Computed values

- WAlSi (space group P4/nmm, no. 129): r2SCAN net magnetic moment 0.0 μB per atom
- γ-Cu5Zn8(110): RPBE (remark: relaxed again to a volume 9% larger than its try's) adsorption energy of H by RPBE 0.09 eV, adsorption energy of OH by RPBE 0.06 eV, adsorption energy of H less that of OH by RPBE 0.03 eV
- LiAsTeO6 (space group R3, no. 146): r2SCAN+rVV10 volume 10 Å³ per atom
- PdCu2Be3(10-13) (space group P-3m1, no. 164): r2SCAN surface energy 2.0 J/m²